| formula | method | remark | trans-sheet penetration energy barrier measured from the deepest adsorption or binding site [eV] |
|---|---|---|---|
| single Re atom on free-standing ML 1H-WS2 with a pair of nearest-neighbour vacant S columns | r2SCAN+rVV10 | not checked against measurements; leaving the opening costs more; at its deepest site the atom has taken the place of one W, which it pushed off | 1.80 |
| single V atom adsorbed on a free-standing 1H-MoS2 monolayer containing one substitutional Re at one Mo site | r2SCAN+rVV10 | not checked against measurements; assumes that the spin changes freely; a lower state that displaces an atom of the sheet isn't counted | 1.88 |
| Nb single atom + V_S(top) + V_S(bottom), nearest pair, in free-standing 1T-PtS2 monolayer | rev-vdW-DF2 on r2SCAN+rVV10 geometries | not checked against measurements; may not be converged; the empty opening is metastable; at its deepest site the atom has taken the place of one Pt, which it pushed off; a lower state that displaces an atom of the sheet isn't counted | 1.70 |
| one Re atom on free-standing pristine monolayer 1T-ZrS2 | HSE06+rVV10 on r2SCAN+rVV10 geometries | not checked against measurements | 1.88 |